Relaxed structures from a DFT study of Al(CH3)2Cl adsorbed on Al-terminated γ-TiAl(110) precovered with 4.4 N(CH3)2 per nm²

They can include metastable forms and reference structures, such as a clean host or a free molecule. Learned potentials proposed many of the starting structures, and made any amorphous part.

A slab (Al49C14ClH42N6Ti36), relaxed in rev-vdW-DF2 with the first 48 atoms held:
148
Lattice="12.1905 0 0 -4.0635 11.2331 0 0 0 30" pbc="T T F"
Al 0 1.404 6
Al 4.064 1.404 6
Al 8.127 1.404 6
Al 0 4.212 6
Al 4.064 4.212 6
Al 8.127 4.212 6
Al 0 7.021 6
Al 4.064 7.021 6
Al 8.127 7.021 6
Al 0 9.829 6
Al 4.064 9.829 6
Al 8.127 9.829 6
Ti 2.032 0 7.404
Ti 6.095 0 7.404
Ti 10.159 0 7.404
Ti 2.032 2.808 7.404
Ti 6.095 2.808 7.404
Ti 10.159 2.808 7.404
Ti -2.032 5.617 7.404
Ti 2.032 5.617 7.404
Ti 6.095 5.617 7.404
Ti -2.032 8.425 7.404
Ti 2.032 8.425 7.404
Ti 6.095 8.425 7.404
Al 0 1.404 8.808
Al 4.064 1.404 8.808
Al 8.127 1.404 8.808
Al 0 4.212 8.808
Al 4.064 4.212 8.808
Al 8.127 4.212 8.808
Al 0 7.021 8.808
Al 4.064 7.021 8.808
Al 8.127 7.021 8.808
Al 0 9.829 8.808
Al 4.064 9.829 8.808
Al 8.127 9.829 8.808
Ti 2.032 0 10.212
Ti 6.095 0 10.212
Ti 10.159 0 10.212
Ti 2.032 2.808 10.212
Ti 6.095 2.808 10.212
Ti 10.159 2.808 10.212
Ti -2.032 5.617 10.212
Ti 2.032 5.617 10.212
Ti 6.095 5.617 10.212
Ti -2.032 8.425 10.212
Ti 2.032 8.425 10.212
Ti 6.095 8.425 10.212
Al -0.022 1.369 11.628
Al 4.08 1.412 11.643
Al 8.134 1.431 11.594
Al 0.002 4.212 11.613
Al 4.032 4.185 11.632
Al 8.157 4.241 11.634
Al 4.056 6.996 11.595
Al 8.11 7.01 11.645
Al 0.023 7.057 11.627
Al 0.021 9.825 11.646
Al 4.063 9.828 11.594
Al 8.105 9.834 11.646
Ti 2.115 0.006 12.981
Ti 1.916 2.787 12.994
Ti 6.177 2.832 12.958
Ti -1.906 5.639 12.992
Ti 6.006 5.588 12.958
Ti -2.117 8.421 12.98
Ti 2.148 8.438 12.973
Ti 5.977 11.222 12.966
Ti 6.135 0.006 13.052
Ti 10.194 2.82 13.068
Ti 1.998 5.608 13.071
Ti 6.056 8.415 13.051
Al 8.138 1.454 14.303
Al 4.054 6.971 14.307
Al -0.021 1.365 14.426
Al 4.065 1.388 14.443
Al 8.162 4.233 14.444
Al 8.133 7.039 14.436
Al 0.017 7.067 14.432
Al 0.05 9.841 14.445
Al 8.066 9.817 14.444
Al 4.026 4.182 14.456
Al 0.005 4.212 14.696
Al 4.079 9.83 14.687
N 12.144 0 15.899
N 4.169 2.764 15.918
N 8.03 5.649 15.889
N 0.024 8.433 15.913
H 10.048 0.173 16.149
H 6.289 2.78 16.112
H 5.909 5.621 16.09
H 2.121 8.306 16.16
H -2.016 11.173 16.249
H 2.079 2.823 16.344
H 10.12 5.579 16.313
H -2.074 8.48 16.259
N 0.017 4.214 16.554
N 4.051 9.838 16.567
H 7.47 0.6 16.736
C 5.394 2.663 16.738
H 1.441 5.749 16.745
C 6.805 5.767 16.71
C 6.87 11.165 16.744
H 10.779 2.688 16.77
C 9.161 5.624 16.846
H 4.555 7.808 16.788
C -1.133 8.464 16.828
C 1.23 8.514 16.76
C -2.955 11.192 16.819
C 3.04 2.771 16.873
H 5.437 1.678 17.238
H 6.759 6.765 17.178
H 1.328 9.526 17.191
H 6.756 10.151 17.161
C -0.718 3.289 17.38
C 0.752 5.153 17.365
C 4.372 8.722 17.38
C 3.688 10.98 17.375
H 1.101 0.844 17.475
H 3.069 1.865 17.503
H 5.392 3.439 17.522
H 3.126 3.645 17.54
H 9.072 4.733 17.491
H 6.819 5.017 17.518
H 9.129 6.511 17.497
H -1.125 7.583 17.488
H -1.082 9.359 17.47
H -3.02 10.301 17.462
H 11.015 0.637 17.587
H 1.168 7.794 17.591
H -0.042 2.601 17.934
H 0.075 5.845 17.913
H 8.582 0.077 18.035
H 5.352 8.889 17.951
H 2.823 10.767 18.041
H 1.356 4.643 18.144
H 3.601 8.498 18.147
H -1.317 3.812 18.153
H 4.955 6.173 18.953
Cl 8.026 8.372 19.425
Al 5.926 8.361 19.924
C 5.068 6.6 19.962
H 4.067 6.644 20.418
H 5.777 10.886 20.41
H 5.671 5.885 20.545
H 4.181 10.12 20.628
C 5.263 9.987 20.781
H 5.433 9.94 21.869

A slab (Al49C14ClH42N6Ti36), relaxed in rev-vdW-DF2 with the first 48 atoms held:
148
Lattice="12.1905 0 0 -4.0635 11.2331 0 0 0 30" pbc="T T F"
Al 0 1.404 6
Al 4.064 1.404 6
Al 8.127 1.404 6
Al 0 4.212 6
Al 4.064 4.212 6
Al 8.127 4.212 6
Al 0 7.021 6
Al 4.064 7.021 6
Al 8.127 7.021 6
Al 0 9.829 6
Al 4.064 9.829 6
Al 8.127 9.829 6
Ti 2.032 0 7.404
Ti 6.095 0 7.404
Ti 10.159 0 7.404
Ti 2.032 2.808 7.404
Ti 6.095 2.808 7.404
Ti 10.159 2.808 7.404
Ti -2.032 5.617 7.404
Ti 2.032 5.617 7.404
Ti 6.095 5.617 7.404
Ti -2.032 8.425 7.404
Ti 2.032 8.425 7.404
Ti 6.095 8.425 7.404
Al 0 1.404 8.808
Al 4.064 1.404 8.808
Al 8.127 1.404 8.808
Al 0 4.212 8.808
Al 4.064 4.212 8.808
Al 8.127 4.212 8.808
Al 0 7.021 8.808
Al 4.064 7.021 8.808
Al 8.127 7.021 8.808
Al 0 9.829 8.808
Al 4.064 9.829 8.808
Al 8.127 9.829 8.808
Ti 2.032 0 10.212
Ti 6.095 0 10.212
Ti 10.159 0 10.212
Ti 2.032 2.808 10.212
Ti 6.095 2.808 10.212
Ti 10.159 2.808 10.212
Ti -2.032 5.617 10.212
Ti 2.032 5.617 10.212
Ti 6.095 5.617 10.212
Ti -2.032 8.425 10.212
Ti 2.032 8.425 10.212
Ti 6.095 8.425 10.212
Al -0.024 1.332 11.618
Al 4.088 1.428 11.617
Al 8.12 1.421 11.575
Al -0.025 4.207 11.598
Al 4.068 4.203 11.637
Al 8.155 4.263 11.626
Al 0.006 7.004 11.596
Al 4.039 6.999 11.608
Al 0.041 9.841 11.609
Al 4.019 9.816 11.599
Al 8.149 7.071 11.674
Al 8.123 9.807 11.716
Ti 1.96 2.757 12.946
Ti 2.01 5.591 12.939
Ti 6.112 0.02 13.018
Ti 10.142 2.797 12.985
Ti 6.178 2.861 12.967
Ti 6.106 5.659 13.017
Ti 2.042 8.424 13.04
Ti -1.849 8.455 13.039
Ti -1.9 11.204 13.014
Ti 5.953 11.172 12.979
Ti 5.894 8.416 13.05
Ti -1.982 5.646 13.171
Al -0.013 1.405 14.348
Al 8.136 1.434 14.254
Al 0.074 6.986 14.316
Al 4.038 1.407 14.369
Al 0.103 4.171 14.359
Al 8.148 4.242 14.43
Al 8.117 7.002 14.389
Al 3.995 7.012 14.503
Al 8.098 9.859 14.586
Al 4.061 4.202 14.667
Al 0.109 9.898 14.713
Al 3.715 9.885 14.832
N 12.016 0.174 15.878
N 4.235 2.63 15.932
N 8.111 8.326 15.861
H 6.337 2.429 16.001
N 3.874 5.698 16.037
Al 10.268 5.144 16.139
H 6.012 8.335 16.149
H 5.88 11.005 16.126
H 1.768 5.848 16.167
H -1.97 8.277 16.204
H 1.89 0.159 16.274
H 1.885 8.237 16.342
H 5.953 5.54 16.417
H 2.195 2.886 16.454
H 7.648 3.878 16.548
N 0.275 9.58 16.544
C 10.758 0.283 16.649
Cl -0.267 3.364 16.582
H 0.31 7.443 16.562
H 7.792 0.97 16.732
C 5.472 2.277 16.657
C 6.933 8.263 16.742
N 3.81 10.09 16.689
C 0.947 0.272 16.825
H 10.477 1.334 16.817
C 2.632 5.769 16.839
C -2.917 8.182 16.751
H 5.447 1.216 16.946
C 3.146 2.611 16.923
C 0.917 8.337 16.862
C 8.585 4.281 16.974
C 5.009 5.596 16.978
H 4.046 8.057 17.134
H 9.221 7.202 17.242
H 0.93 1.238 17.348
H 6.939 7.318 17.307
C 7.789 0.103 17.413
H 3.046 1.623 17.382
H 3.483 0.009 17.489
H 2.491 4.886 17.469
H 2.658 6.641 17.506
H 6.959 9.082 17.475
H 5.596 2.879 17.573
H 9.01 3.446 17.559
H 4.914 4.699 17.607
H -2.937 8.929 17.559
C 3.976 9.024 17.645
H -3.185 10.72 17.592
H 6.822 11.048 17.639
H 3.368 3.305 17.748
H 8.246 5.059 17.684
H 5.041 6.46 17.66
C -0.134 10.279 17.736
H -0.015 5.698 17.888
C -1.1 5.868 17.86
H 1.078 8.219 17.948
H 6.87 0.162 18.032
H 8.643 0.229 18.111
H -1.274 6.904 18.177
H 4.893 9.156 18.261
H -0.88 9.71 18.334
H 3.13 8.968 18.361
H 0.723 10.48 18.413
H -1.533 5.209 18.636

A slab (Al49C14ClH42N6Ti36), relaxed in rev-vdW-DF2 with the first 48 atoms held:
148
Lattice="12.1905 0 0 -4.0635 11.2331 0 0 0 30" pbc="T T F"
Al 0 1.404 6
Al 4.064 1.404 6
Al 8.127 1.404 6
Al 0 4.212 6
Al 4.064 4.212 6
Al 8.127 4.212 6
Al 0 7.021 6
Al 4.064 7.021 6
Al 8.127 7.021 6
Al 0 9.829 6
Al 4.064 9.829 6
Al 8.127 9.829 6
Ti 2.032 0 7.404
Ti 6.095 0 7.404
Ti 10.159 0 7.404
Ti 2.032 2.808 7.404
Ti 6.095 2.808 7.404
Ti 10.159 2.808 7.404
Ti -2.032 5.617 7.404
Ti 2.032 5.617 7.404
Ti 6.095 5.617 7.404
Ti -2.032 8.425 7.404
Ti 2.032 8.425 7.404
Ti 6.095 8.425 7.404
Al 0 1.404 8.808
Al 4.064 1.404 8.808
Al 8.127 1.404 8.808
Al 0 4.212 8.808
Al 4.064 4.212 8.808
Al 8.127 4.212 8.808
Al 0 7.021 8.808
Al 4.064 7.021 8.808
Al 8.127 7.021 8.808
Al 0 9.829 8.808
Al 4.064 9.829 8.808
Al 8.127 9.829 8.808
Ti 2.032 0 10.212
Ti 6.095 0 10.212
Ti 10.159 0 10.212
Ti 2.032 2.808 10.212
Ti 6.095 2.808 10.212
Ti 10.159 2.808 10.212
Ti -2.032 5.617 10.212
Ti 2.032 5.617 10.212
Ti 6.095 5.617 10.212
Ti -2.032 8.425 10.212
Ti 2.032 8.425 10.212
Ti 6.095 8.425 10.212
Al -0.024 1.369 11.629
Al 4.08 1.411 11.643
Al 8.135 1.433 11.593
Al 0.001 4.213 11.615
Al 4.032 4.183 11.633
Al 8.158 4.242 11.635
Al 4.056 6.994 11.594
Al 8.109 7.012 11.645
Al 0.024 7.057 11.629
Al 0.022 9.822 11.646
Al 4.065 9.829 11.59
Al 8.103 9.833 11.646
Ti 2.113 0 12.979
Ti 6.14 0.007 13.044
Ti 1.914 2.783 12.989
Ti 6.181 2.835 12.957
Ti -1.91 5.641 12.997
Ti 6.004 5.59 12.961
Ti -2.12 8.42 12.984
Ti 2.159 8.436 12.973
Ti 6.052 8.416 13.048
Ti 5.974 11.225 12.971
Ti 10.194 2.823 13.075
Ti 2.001 5.608 13.072
Al 8.134 1.458 14.307
Al 4.057 6.972 14.317
Al -0.016 1.36 14.427
Al 4.074 1.376 14.427
Al 8.116 7.041 14.441
Al 0.022 7.069 14.423
Al 0.059 9.84 14.435
Al 8.059 9.818 14.442
Al 4.026 4.183 14.456
Al 8.158 4.242 14.454
Al 0.017 4.21 14.686
Al 4.069 9.834 14.702
N 4.161 2.748 15.894
N 8.021 5.663 15.91
N 0.043 8.434 15.906
N 8.081 11.229 15.91
H 6.279 2.791 16.117
H 5.899 5.634 16.119
H 10.049 0.173 16.162
H 2.142 8.296 16.16
H 2.066 2.753 16.291
H 10.112 5.619 16.32
H -2.051 8.483 16.254
H -2.017 11.15 16.258
N 0.018 4.233 16.56
N 4.061 9.847 16.561
C 5.379 2.652 16.732
H 1.373 5.826 16.718
C 6.798 5.758 16.738
H 7.538 0.629 16.75
C 3.02 2.725 16.833
H 10.773 2.716 16.79
H 4.62 7.825 16.782
C -1.111 8.471 16.823
C 1.25 8.519 16.751
C -2.958 11.169 16.826
C 6.873 11.173 16.756
C 9.155 5.655 16.857
H 5.431 1.657 17.212
H 6.747 6.743 17.237
H 1.356 9.535 17.17
H 6.75 10.163 17.185
C 0.722 5.191 17.339
C -0.714 3.31 17.393
C 4.401 8.718 17.392
C 3.707 10.983 17.375
H 1.105 0.809 17.499
H 3.065 1.818 17.461
H 5.351 3.414 17.526
H 3.085 3.598 17.501
H 9.081 4.771 17.514
H 6.808 4.984 17.523
H 9.121 6.552 17.5
H -1.1 7.592 17.488
H -1.055 9.369 17.46
H -3.026 10.266 17.455
H 11.019 0.655 17.59
H 1.181 7.813 17.594
H -0.035 2.614 17.933
H 0.054 5.825 17.959
H 5.296 8.906 18.025
H 2.813 10.788 18.008
H 8.586 0.036 18.074
H 1.421 4.676 18.077
H 3.582 8.45 18.092
H -1.3 3.836 18.177
Cl 4.201 5.594 19.294
H 2.55 2.505 19.911
Al 2.253 5.068 20.04
H 1.271 7.455 19.954
H 0.928 2.916 20.527
C 1.991 3.199 20.555
H 0.06 6.31 20.59
C 1.13 6.569 20.591
H 2.344 3.04 21.588
H 1.389 6.871 21.62

A slab (Al49C14ClH42N6Ti36), relaxed in rev-vdW-DF2 with the first 48 atoms held:
148
Lattice="12.1905 0 0 -4.0635 11.2331 0 0 0 30" pbc="T T F"
Al 0 1.404 6
Al 4.064 1.404 6
Al 8.127 1.404 6
Al 0 4.212 6
Al 4.064 4.212 6
Al 8.127 4.212 6
Al 0 7.021 6
Al 4.064 7.021 6
Al 8.127 7.021 6
Al 0 9.829 6
Al 4.064 9.829 6
Al 8.127 9.829 6
Ti 2.032 0 7.404
Ti 6.095 0 7.404
Ti 10.159 0 7.404
Ti 2.032 2.808 7.404
Ti 6.095 2.808 7.404
Ti 10.159 2.808 7.404
Ti -2.032 5.617 7.404
Ti 2.032 5.617 7.404
Ti 6.095 5.617 7.404
Ti -2.032 8.425 7.404
Ti 2.032 8.425 7.404
Ti 6.095 8.425 7.404
Al 0 1.404 8.808
Al 4.064 1.404 8.808
Al 8.127 1.404 8.808
Al 0 4.212 8.808
Al 4.064 4.212 8.808
Al 8.127 4.212 8.808
Al 0 7.021 8.808
Al 4.064 7.021 8.808
Al 8.127 7.021 8.808
Al 0 9.829 8.808
Al 4.064 9.829 8.808
Al 8.127 9.829 8.808
Ti 2.032 0 10.212
Ti 6.095 0 10.212
Ti 10.159 0 10.212
Ti 2.032 2.808 10.212
Ti 6.095 2.808 10.212
Ti 10.159 2.808 10.212
Ti -2.032 5.617 10.212
Ti 2.032 5.617 10.212
Ti 6.095 5.617 10.212
Ti -2.032 8.425 10.212
Ti 2.032 8.425 10.212
Ti 6.095 8.425 10.212
Al -0.024 1.333 11.618
Al 4.088 1.428 11.617
Al 8.121 1.421 11.575
Al -0.025 4.207 11.598
Al 4.068 4.203 11.637
Al 8.155 4.263 11.625
Al 0.006 7.004 11.596
Al 4.039 6.999 11.608
Al 0.041 9.841 11.61
Al 4.019 9.815 11.599
Al 8.15 7.072 11.674
Al 8.124 9.808 11.715
Ti 1.96 2.758 12.947
Ti 2.01 5.591 12.94
Ti 6.113 0.019 13.017
Ti 10.143 2.796 12.985
Ti 6.179 2.86 12.966
Ti 6.108 5.66 13.016
Ti 2.042 8.424 13.04
Ti 5.896 8.417 13.05
Ti -1.848 8.455 13.039
Ti -1.9 11.204 13.014
Ti 5.953 11.173 12.979
Ti -1.981 5.646 13.171
Al -0.013 1.405 14.348
Al 8.136 1.435 14.255
Al 0.074 6.986 14.317
Al 4.04 1.407 14.368
Al 0.103 4.171 14.359
Al 8.149 4.242 14.425
Al 8.118 7.002 14.389
Al 3.997 7.013 14.503
Al 8.098 9.859 14.586
Al 4.062 4.202 14.666
Al 0.109 9.898 14.713
Al 3.718 9.886 14.831
N 12.015 0.174 15.878
N 4.238 2.631 15.931
N 8.115 8.327 15.861
H 6.34 2.436 16.002
N 3.878 5.699 16.035
Al 10.273 5.144 16.148
H 5.88 11.006 16.125
H 1.772 5.847 16.166
H -1.965 8.28 16.2
H 6.017 8.334 16.153
H 1.889 0.157 16.276
H 1.891 8.24 16.334
H 5.958 5.541 16.414
H 2.197 2.881 16.453
N 0.279 9.579 16.544
C 10.757 0.285 16.648
Cl -0.263 3.366 16.585
H 7.66 3.881 16.554
H 0.319 7.443 16.559
H 7.794 0.972 16.731
C 5.474 2.278 16.655
C -2.911 8.183 16.748
C 6.939 8.264 16.744
N 3.813 10.091 16.689
C 0.946 0.271 16.826
H 10.476 1.335 16.814
C 2.636 5.768 16.838
H 5.451 1.215 16.937
C 3.148 2.608 16.921
C 0.925 8.339 16.858
C 8.593 4.287 16.987
C 5.014 5.596 16.975
H 4.051 8.059 17.135
H 9.23 7.202 17.238
H 0.93 1.237 17.349
H 6.947 7.32 17.311
C 7.791 0.104 17.412
H 3.051 1.618 17.378
H 2.497 4.884 17.467
H 2.663 6.64 17.506
H 6.965 9.084 17.476
H -0.591 11.232 17.496
H 5.594 2.874 17.576
H 9.016 3.452 17.575
H 4.919 4.698 17.604
H -2.93 8.929 17.557
C 3.981 9.026 17.645
H -3.187 10.719 17.593
H 6.82 11.051 17.639
H 3.368 3.3 17.747
H 8.249 5.064 17.694
H 5.046 6.459 17.658
C -0.134 10.272 17.739
H -0.004 5.704 17.89
C -1.089 5.875 17.863
H 1.091 8.22 17.943
H 6.872 0.163 18.031
H 8.645 0.232 18.111
H -1.262 6.911 18.177
H 4.898 9.16 18.26
H -0.872 9.694 18.337
H 3.136 8.97 18.363
H 0.724 10.48 18.414
H -1.522 5.219 18.642

A slab (Al49C14ClH42N6Ti36), relaxed in rev-vdW-DF2 with the first 48 atoms held:
148
Lattice="12.1905 0 0 -4.0635 11.2331 0 0 0 30" pbc="T T F"
Al 0 1.404 6
Al 4.064 1.404 6
Al 8.127 1.404 6
Al 0 4.212 6
Al 4.064 4.212 6
Al 8.127 4.212 6
Al 0 7.021 6
Al 4.064 7.021 6
Al 8.127 7.021 6
Al 0 9.829 6
Al 4.064 9.829 6
Al 8.127 9.829 6
Ti 2.032 0 7.404
Ti 6.095 0 7.404
Ti 10.159 0 7.404
Ti 2.032 2.808 7.404
Ti 6.095 2.808 7.404
Ti 10.159 2.808 7.404
Ti -2.032 5.617 7.404
Ti 2.032 5.617 7.404
Ti 6.095 5.617 7.404
Ti -2.032 8.425 7.404
Ti 2.032 8.425 7.404
Ti 6.095 8.425 7.404
Al 0 1.404 8.808
Al 4.064 1.404 8.808
Al 8.127 1.404 8.808
Al 0 4.212 8.808
Al 4.064 4.212 8.808
Al 8.127 4.212 8.808
Al 0 7.021 8.808
Al 4.064 7.021 8.808
Al 8.127 7.021 8.808
Al 0 9.829 8.808
Al 4.064 9.829 8.808
Al 8.127 9.829 8.808
Ti 2.032 0 10.212
Ti 6.095 0 10.212
Ti 10.159 0 10.212
Ti 2.032 2.808 10.212
Ti 6.095 2.808 10.212
Ti 10.159 2.808 10.212
Ti -2.032 5.617 10.212
Ti 2.032 5.617 10.212
Ti 6.095 5.617 10.212
Ti -2.032 8.425 10.212
Ti 2.032 8.425 10.212
Ti 6.095 8.425 10.212
Al -0.024 1.369 11.628
Al 4.08 1.411 11.642
Al 8.135 1.433 11.594
Al 0.001 4.213 11.614
Al 4.032 4.184 11.633
Al 8.158 4.241 11.635
Al 4.057 6.993 11.595
Al 8.109 7.011 11.644
Al 0.024 7.058 11.629
Al 0.022 9.822 11.647
Al 4.065 9.829 11.591
Al 8.103 9.833 11.645
Ti 2.112 0 12.978
Ti 6.139 0.009 13.047
Ti 1.915 2.782 12.988
Ti 6.179 2.835 12.96
Ti -1.909 5.642 12.995
Ti 6.006 5.589 12.962
Ti -2.121 8.42 12.981
Ti 2.159 8.438 12.973
Ti 6.053 8.414 13.05
Ti 5.974 11.223 12.971
Ti 10.195 2.82 13.072
Ti 2 5.609 13.07
Al 8.136 1.457 14.307
Al 4.056 6.97 14.316
Al -0.017 1.359 14.426
Al 4.066 1.381 14.43
Al 8.121 7.039 14.441
Al 0.02 7.07 14.423
Al 0.058 9.843 14.436
Al 8.06 9.818 14.442
Al 4.024 4.18 14.457
Al 8.164 4.241 14.453
Al 0.015 4.207 14.679
Al 4.068 9.834 14.705
N 4.157 2.749 15.908
N 8.032 5.661 15.911
N 0.042 8.437 15.9
N 8.082 11.229 15.909
H 6.276 2.765 16.108
H 5.914 5.632 16.121
H 10.049 0.167 16.162
H 2.14 8.274 16.16
H 2.065 2.77 16.316
H 10.125 5.621 16.316
H -2.052 8.488 16.254
H -2.015 11.154 16.258
N 0.024 4.234 16.548
N 4.065 9.848 16.564
C 5.381 2.643 16.733
C 6.813 5.756 16.74
H 1.332 5.867 16.687
C 1.251 8.528 16.746
H 7.537 0.627 16.754
H 10.799 2.701 16.791
H 4.638 7.832 16.778
C -1.11 8.478 16.82
C -2.956 11.172 16.826
C 6.875 11.171 16.757
C 3.022 2.733 16.854
C 9.169 5.654 16.855
H 1.373 9.555 17.131
H 5.425 1.653 17.223
H 6.763 6.74 17.241
H 6.755 10.162 17.186
C 0.708 5.216 17.32
C -0.692 3.305 17.389
C 4.405 8.718 17.394
C 3.709 10.982 17.38
H 1.104 0.811 17.499
H 3.062 1.828 17.484
H 5.377 3.414 17.52
H 3.089 3.607 17.523
H 9.101 4.769 17.511
H 6.825 4.98 17.523
H 9.137 6.55 17.5
H -1.095 7.605 17.491
H -1.051 9.378 17.453
H -3.022 10.268 17.454
H 11.019 0.655 17.589
H 1.169 7.855 17.613
H -0.003 2.619 17.93
H 0.029 5.834 17.943
H 5.296 8.911 18.033
H 2.817 10.785 18.015
H 8.59 0.038 18.076
H 1.423 4.728 18.057
H 3.581 8.446 18.087
H -1.279 3.826 18.174
H 4.12 5.803 18.256
C 4.13 5.574 19.335
H 4.802 4.716 19.489
H 4.57 6.449 19.84
Al 2.327 5.213 20.01
H 2.1 2.649 20.144
Cl 1.154 6.952 20.445
H 0.569 3.434 20.613
C 1.664 3.502 20.687
H 1.926 3.38 21.751
